{"formula": "Ga4SbSi3P3N12", "sg": "P-43n", "case": "(211) surface", "xc": "r²SCAN", "remark": "may be polar", "E_surf [J/m²]": 2.18}
{"formula": "ordered InAs0.25P0.75", "sg": "P6_3mc, hexagonal", "case": "(21-30) slab", "xc": "r2SCAN+rVV10", "E_surf [J/m²]": 0.73}